Simulation summary

Formula; Case; Functional; Remark; Reaction barrier measured from the adsorbed reactant [eV]; Transition-state destabilisation relative to the clean surface, both energies referenced to the gas (positive = less stable) [eV]
the reaction Ru(acac)3* → Ru(CH3C(O)CHC(CH2)O)(acac)2* + H* on Ru(0001) precovered with 7.5 H per nm²; 1.59 nm² cell, acac: acetylacetonate; optB88-vdW//rev-vdW-DF2; the same calculation in rev-vdW-DF2 missed its lab check on clean surfaces' barriers; 0.28; 0.40